- the reaction SiF2(CH3)2* → SiF(CH3)2* + F* on Mo(110): RPBE//rev-vdW-DF2 (remark: not checked against measurements) reaction energy (each species adsorbed separately) -0.08 eV
- ZrO2 in Pca21, S_O defect, site 4a, first shell 3 × Zr and 1 × O at 2.23 Å on average, μi = μi(elemental): rev-vdW-DF2 with HSE06 band edges (remark: not checked against measurements) formation energy with Fermi level in mid gap 4.80 eV, most stable charge with Fermi level in mid gap 0.00 e
- [In(C5H7NO4)(H2O)3]⁺ in aqueous solution, distorted octahedral, singlet, ligand bound by 1 amine N and 2 carboxyl O; ligand, in any protonation state: L-glutamate: ωB97M-V/SMD//B3LYP-D4 with no outer waters HOMO energy -10.145 eV, LUMO energy (may be a diffuse state) 0.142 eV, continuum solvation energy -525.2 kJ/mol, dipole moment (about the center of mass) 22.45 D
- clean NiSi(010) slab (Miller indices referred to the Pnma cell with b shortest), surface Si atom (bonded to 4 Ni and Si, and to O of the adsorbate; level with the adsorbate-free surface's top heavy atom) beside intact adsorbed MeOH, adsorbate coverage of 0.89 per nm²: r2SCAN on r2SCAN+rVV10 geometries (remark: the thin slab distorts; the surface is metastable, as it has a lower form) Bader charge of Si (ground state) 0.75 e, Bader charge of Si (with the core hole, counting its charge) 0.04 e